| formula | case | method | remark | result |
|---|---|---|---|---|
| HI* → H* + I* on CH2CHCHCH2-precovered Mo(110) (1.8 CH2CHCHCH2/nm²) | A = 1.12 nm² | harmonic transition-state theory on optB88-vdW//rev-vdW-DF2 | the same calculation in rev-vdW-DF2 missed its lab check on clean surfaces' barriers; the layer has a lower arrangement that the search missed; the saddle is mainly another motion than the bond's breaking | log10 of the forward rate constant in s⁻¹ at 200 °C 11.3; log10 of the forward rate constant in s⁻¹ at 300 °C 11.5; log10 of the forward rate constant in s⁻¹ at 400 °C 11.6; log10(k_rev/s⁻¹) at 300 °C, per site at unit coverages -10.7 |
| reaction Ir(C2H4)2(Cp)* → Ir(C2H4)(Cp)* + C2H4* on Ir(111) precovered with 7.4 O per nm² | A = 1.61 nm² | harmonic transition-state theory on rev-vdW-DF2 | this method missed its lab check on clean surfaces' barriers; the barrier may be far too high, as the path may not begin at the reactant's lowest pose; DFT didn't follow the whole path; may be too fast, as any rise to the separated fragments isn't counted | log10 of the forward rate constant in s⁻¹ at 200 °C 0.2; log10 of the forward rate constant in s⁻¹ at 300 °C 2.6; log10 of the forward rate constant in s⁻¹ at 400 °C 4.3 |
| HCOOH* → CHOH* + O* step on an Ru(0001) slab with 1.3 chd per nm² already adsorbed | 1.59 nm² cell, chd: 1,3-cyclohexadiene | harmonic transition-state theory on optB88-vdW//rev-vdW-DF2 | the same calculation in rev-vdW-DF2 missed its lab check on clean surfaces' barriers; the search may have missed a lower arrangement of the layer | log10 of the forward rate constant in s⁻¹ at 200 °C 5.3; log10 of the forward rate constant in s⁻¹ at 300 °C 6.5; log10 of the forward rate constant in s⁻¹ at 400 °C 7.4 |
| Rh(hfac)(CO)2* → Rh(CF3C(O)CC(CF3)O)(CO)2* + H* on Rh(111) with 11.4 Al atoms nm⁻² preadsorbed | 1.57 nm² cell, hfac: hexafluoroacetylacetonate | harmonic transition-state theory on optB88-vdW//rev-vdW-DF2 | the same calculation in rev-vdW-DF2 missed its lab check on clean surfaces' barriers; the surface itself rearranges; it may split as it lands; the layer has a lower arrangement that the search missed; the layer rearranges into a higher form than its reference, and a lower one may exist; the search may have missed a lower arrangement of the layer; may be too fast, as any rise to the separated fragments isn't counted | log10 of the forward rate constant in s⁻¹ at 200 °C -9.6; log10 of the forward rate constant in s⁻¹ at 300 °C -5.7; log10 of the forward rate constant in s⁻¹ at 400 °C -2.9 |
| the reaction SiHI* → SiI* + H* on Si/Ti-terminated Ti5Si3(0001) | - | harmonic transition-state theory on optB88-vdW//rev-vdW-DF2 | the same calculation in rev-vdW-DF2 missed its lab check on barriers; the program warned about an electronic state | log10 of the forward rate constant in s⁻¹ at 200 °C 3.9; log10 of the forward rate constant in s⁻¹ at 300 °C 5.6; log10 of the forward rate constant in s⁻¹ at 400 °C 6.8; log10(k_rev/s⁻¹) at 300 °C, per site at unit coverages 0.6 |
| SiHCl3(ad) → SiCl3(ad) + H(ad) on Ni/Si-terminated NiSi(111) precovered with 7.8 × 10¹⁴ Ni atoms/cm² | A = 1.16 nm² | harmonic transition-state theory on rev-vdW-DF2 | this method missed its lab check on clean surfaces' barriers; an adsorbed state may be short-lived; it may split as it lands; no saddle, as the path falls straight to the products; may be too fast, as any rise to the separated fragments isn't counted | log10 of the forward rate constant in s⁻¹ at 200 °C 11.4; log10 of the forward rate constant in s⁻¹ at 300 °C 11.6; log10 of the forward rate constant in s⁻¹ at 400 °C 11.7 |
| the reaction Al(CH3)3Cl* → Al(CH3)2Cl* + CH3* on Al-terminated Ni2Al3(10-11) | - | harmonic transition-state theory on r²SCAN+rVV10//rev-vdW-DF2 | the same calculation in rev-vdW-DF2 missed its lab check on barriers; no saddle, as the path falls straight to the products | log10 of the forward rate constant in s⁻¹ at 200 °C 10.9; log10 of the forward rate constant in s⁻¹ at 300 °C 10.9; log10 of the forward rate constant in s⁻¹ at 400 °C 10.9; log10(k_rev/s⁻¹) at 300 °C, per site at unit coverages 3.8 |
| reaction Zr(MeCp)* → Zr(cyclo[C(CH2)CHCHCHCH])* + H* on Al-terminated D023-ZrAl3(110) | - | harmonic transition-state theory on RPBE//rev-vdW-DF2 | the barrier may be too low, as DFT didn't follow the whole path | log10 of the forward rate constant in s⁻¹ at 200 °C 1.8; log10 of the forward rate constant in s⁻¹ at 300 °C 3.7; log10 of the forward rate constant in s⁻¹ at 400 °C 4.9; log10(k_rev/s⁻¹) at 300 °C, per site at unit coverages 7.2 |
| the reaction WF6* + SiH3* → WF5* + SiH3F* on W(110) | - | harmonic transition-state theory on rev-vdW-DF2 | this method missed its lab check on barriers; an adsorbed state has a lower form, perhaps behind a barrier; DFT didn't follow the whole path | common logarithm of the rate constant of the forward reaction in s⁻¹ per site, at 200 °C and unit coverages 12.6; common logarithm of the rate constant of the forward reaction in s⁻¹ per site, at 300 °C and unit coverages 12.6; common logarithm of the rate constant of the forward reaction in s⁻¹ per site, at 400 °C and unit coverages 12.6 |
| the reaction H2* → 2 H* on Co/Si-terminated CoSi(100) precovered with 8.5 Cl per nm² | 1.17 nm² cell | harmonic transition-state theory on rev-vdW-DF2 | this method missed its lab check on clean surfaces' barriers; the surface itself rearranges | log10 of the forward rate constant in s⁻¹ at 200 °C 11.4; log10 of the forward rate constant in s⁻¹ at 300 °C 11.7; log10 of the forward rate constant in s⁻¹ at 400 °C 11.9; log10(k_rev/s⁻¹) at 300 °C, per site at unit coverages 10.8 |
| scission of Ti(CH3)Cl3* into TiCl3* and CH3* on Si-terminated TiSi2 (111) in the C54 structure, precovered with 8.8 silicon atoms per nm² | A = 1.36 nm² | harmonic transition-state theory on r²SCAN+rVV10//rev-vdW-DF2 | the same calculation in rev-vdW-DF2 missed its lab check on clean surfaces' barriers; may be too fast, as any rise to the separated fragments isn't counted | log10 of the forward rate constant in s⁻¹ at 200 °C 9.3; log10 of the forward rate constant in s⁻¹ at 300 °C 9.7; log10 of the forward rate constant in s⁻¹ at 400 °C 10.1; base-10 logarithm of the reactive sticking coefficient at 300 °C -3.0 |
| the reaction Hf(CH3O)(MeCp)2(CH3)* → Hf(MeCp)2(CH3)* + CH3O* on Si-terminated HfSi(210) (axes b < c < a) | - | harmonic transition-state theory on rev-vdW-DF2 | this method missed its lab check on barriers; DFT didn't follow the whole path | log10 of the forward rate constant in s⁻¹ at 200 °C 8.8; log10 of the forward rate constant in s⁻¹ at 300 °C 9.4; log10 of the forward rate constant in s⁻¹ at 400 °C 9.9; log10(k_rev/s⁻¹) at 300 °C, per site at unit coverages 5.2; base-10 logarithm of the reactive sticking coefficient at 300 °C 0.0 |
| transfer of one hydrogen atom from CHCCHCC* to the surface, leaving CCCHCC*, on O-modified CoAl(110) (Al/Co-terminated, 4.4 preadsorbed O/nm²) | A = 0.91 nm² | harmonic transition-state theory on r²SCAN+rVV10//rev-vdW-DF2 | the same calculation in rev-vdW-DF2 missed its lab check on clean surfaces' barriers; the energy of spin polarization is rev-vdW-DF2's; the layer rearranges into a lower form than its reference; counts from the reactant's rearranged layer; the slab's lower magnetic state isn't used | log10 of the forward rate constant in s⁻¹ at 200 °C 7.8; log10 of the forward rate constant in s⁻¹ at 300 °C 8.8; log10 of the forward rate constant in s⁻¹ at 400 °C 9.5 |
| reaction Al(C2H5)* → Al* + C2H5* on Al-terminated NiAl(100) | - | harmonic transition-state theory on optB88-vdW//rev-vdW-DF2 | the same calculation in rev-vdW-DF2 missed its lab check on barriers; the barrier may be too low, as DFT didn't follow the whole path | log10 of the forward rate constant in s⁻¹ at 200 °C 4.9; log10 of the forward rate constant in s⁻¹ at 300 °C 6.1; log10 of the forward rate constant in s⁻¹ at 400 °C 7.0; log10(k_rev/s⁻¹) at 300 °C, per site at unit coverages 3.9 |
| reaction Al(acac)Cl2* → AlCl2* + acac* on Al/Cu-terminated θ-CuAl2(101) | acac: acetylacetonate | harmonic transition-state theory on r²SCAN+rVV10//rev-vdW-DF2 | the same calculation in rev-vdW-DF2 missed its lab check on barriers; DFT didn't follow the whole path | log10 of the forward rate constant in s⁻¹ at 200 °C 11.0; log10 of the forward rate constant in s⁻¹ at 300 °C 11.7; log10 of the forward rate constant in s⁻¹ at 400 °C 12.2; log10(k_rev/s⁻¹) at 300 °C, per site at unit coverages 12.5; base-10 logarithm of the reactive sticking coefficient at 300 °C 0.0 |
| elementary reaction SiH2Cl2* → SiH2Cl* + Cl* on Si-terminated WSi2(112) (tetragonal phase) at a preadsorbed Si coverage of 14.5 nm⁻² | A = 1.24 nm² | harmonic transition-state theory on r²SCAN+rVV10//rev-vdW-DF2 | the same calculation in rev-vdW-DF2 missed its lab check on clean surfaces' barriers; the surface itself rearranges; the layer rearranges into a lower form than its reference; an adsorbed state may be short-lived; the search may have missed a lower arrangement of the layer | log10 of the forward rate constant in s⁻¹ at 200 °C 5.9; log10 of the forward rate constant in s⁻¹ at 300 °C 6.9; log10 of the forward rate constant in s⁻¹ at 400 °C 7.7 |
| MoO2Br2* → MoO2Br* + Br* on the Mo/Si-terminated (110) surface of tetragonal MoSi2 | - | harmonic transition-state theory on r²SCAN+rVV10//rev-vdW-DF2 | the same calculation in rev-vdW-DF2 missed its lab check on barriers; it probably has a faster way to split | log10 of the forward rate constant in s⁻¹ at 200 °C 10.0; log10 of the forward rate constant in s⁻¹ at 300 °C 10.5; log10 of the forward rate constant in s⁻¹ at 400 °C 10.9; log10(k_rev/s⁻¹) at 300 °C, per site at unit coverages 10.8; base-10 logarithm of the reactive sticking coefficient at 300 °C 0.0 |
| surface reaction CH3N(C)CH2CH(CH3)O* + O* ⟶ CH3N(C)CH2C(CH3)O* + OH* on the Ni(111) slab | - | harmonic transition-state theory on r²SCAN+rVV10//rev-vdW-DF2 | the same calculation in rev-vdW-DF2 missed its lab check on barriers | common logarithm of the rate constant of the forward reaction in s⁻¹ per site, at 200 °C and unit coverages -2.1; common logarithm of the rate constant of the forward reaction in s⁻¹ per site, at 300 °C and unit coverages 0.6; common logarithm of the rate constant of the forward reaction in s⁻¹ per site, at 400 °C and unit coverages 2.5; log10(k_rev/s⁻¹) at 300 °C, per site at unit coverages 3.8 |
| elementary step Si3H8* ⟶ SiH3SiH2* + SiH3* on Mo3Si(110) (Si termination) precovered with 3.7 PF3/nm² | A = 1.35 nm² | harmonic transition-state theory on r²SCAN+rVV10//rev-vdW-DF2 | the same calculation in rev-vdW-DF2 missed its lab check on clean surfaces' barriers; the layer rearranges into a higher form than its reference, and a lower one may exist | log10 of the forward rate constant in s⁻¹ at 200 °C 2.3; log10 of the forward rate constant in s⁻¹ at 300 °C 4.1; log10 of the forward rate constant in s⁻¹ at 400 °C 5.4; log10(k_rev/s⁻¹) at 300 °C, per site at unit coverages -2.2; log10(reaction probability per collision from the gas) at 300 °C, site blocking by the layer ignored -2.2 |
| the reaction AlH3(N(CH3)3)* → AlH2(N(CH3)3)* + H* on Al-terminated Al3Ta(110) precovered with 8.6 CH3O per nm² | 1.4 nm² cell | harmonic transition-state theory on r²SCAN+rVV10//rev-vdW-DF2 | the same calculation in rev-vdW-DF2 missed its lab check on clean surfaces' barriers; an adsorbed state may be short-lived; it may split as it lands; the layer has a lower arrangement that the search missed; the surface itself rearranges; the layer rearranges into a higher form than its reference, and a lower one may exist; only an estimate, as no saddle converged; may be too fast, as any rise to the separated fragments isn't counted | log10 of the forward rate constant in s⁻¹ at 200 °C 5.0; log10 of the forward rate constant in s⁻¹ at 300 °C 5.8; log10 of the forward rate constant in s⁻¹ at 400 °C 6.4 |
| SiI2OC(CH3)(CHC(CH3)(O))* → acac* + SiI2* on Co/Si-terminated CoSi2(110) | acac: acetylacetonate | harmonic transition-state theory on optB88-vdW//rev-vdW-DF2 | the same calculation in rev-vdW-DF2 missed its lab check on barriers | log10 of the forward rate constant in s⁻¹ at 200 °C 7.9; log10 of the forward rate constant in s⁻¹ at 300 °C 8.6; log10 of the forward rate constant in s⁻¹ at 400 °C 9.2 |
| surface reaction HfF2* + H* ⟶ HfF* + HF* on the Hf/N-terminated HfN(100) slab | - | harmonic transition-state theory on r²SCAN+rVV10//rev-vdW-DF2 | the same calculation in rev-vdW-DF2 missed its lab check on barriers; freeing the products takes more than this barrier; the path's real top is probably higher; only an estimate, as no saddle converged; a reactant or product has no intact minimum | common logarithm of the rate constant of the forward reaction in s⁻¹ per site, at 200 °C and unit coverages -23.0; common logarithm of the rate constant of the forward reaction in s⁻¹ per site, at 300 °C and unit coverages -16.7; common logarithm of the rate constant of the forward reaction in s⁻¹ per site, at 400 °C and unit coverages -12.3 |
| the reaction Si(CH3)3(OC(CH3)(CHC(CH3)(O)))* → Si(CH3)2(OC(CH3)(CHC(CH3)(O)))* + CH3* on Co(0001) | - | harmonic transition-state theory on rev-vdW-DF2 | this method missed its lab check on barriers; DFT didn't follow the whole path | log10 of the forward rate constant in s⁻¹ at 200 °C -0.2; log10 of the forward rate constant in s⁻¹ at 300 °C 1.9; log10 of the forward rate constant in s⁻¹ at 400 °C 3.4; log10(k_rev/s⁻¹) at 300 °C, per site at unit coverages 0.0; base-10 logarithm of the reactive sticking coefficient at 300 °C -2.0 |
| the reaction CH3CHO* → CH3CO* + H* on Al/Ru-terminated RuAl(110) | - | harmonic transition-state theory on r²SCAN+rVV10//rev-vdW-DF2 | the same calculation in rev-vdW-DF2 missed its lab check on barriers; the slab's lower magnetic state isn't used | log10 of the forward rate constant in s⁻¹ at 200 °C 13.0; log10 of the forward rate constant in s⁻¹ at 300 °C 13.1; log10 of the forward rate constant in s⁻¹ at 400 °C 13.0; log10(k_rev/s⁻¹) at 300 °C, per site at unit coverages 6.3; base-10 logarithm of the reactive sticking coefficient at 300 °C 0.0 |
| the reaction CH3CC* → CH2CC* + H* on Si-terminated Mo5Si3(110) | - | harmonic transition-state theory on RPBE//rev-vdW-DF2 | the barrier may be too low, as DFT didn't follow the whole path | log10 of the forward rate constant in s⁻¹ at 200 °C -3.9; log10 of the forward rate constant in s⁻¹ at 300 °C -1.2; log10 of the forward rate constant in s⁻¹ at 400 °C 0.8; log10(k_rev/s⁻¹) at 300 °C, per site at unit coverages 3.8 |
| reaction AlH3(N(CH3)3)* → AlH3* + N(CH3)3* on Al/Sc-terminated Al3Sc(111) precovered with 2.5 (MeCp) per nm² | A = 2.03 nm² | harmonic transition-state theory on RPBE//rev-vdW-DF2 | the surface itself rearranges; the layer rearranges into a higher form than its reference, and a lower one may exist; it may split as it lands; may include a further rebuilding of the surface; may be too fast, as any rise to the separated fragments isn't counted; the reactant is unbound in this method, so this means little | log10 of the forward rate constant in s⁻¹ at 200 °C 8.9; log10 of the forward rate constant in s⁻¹ at 300 °C 9.5; log10 of the forward rate constant in s⁻¹ at 400 °C 9.9 |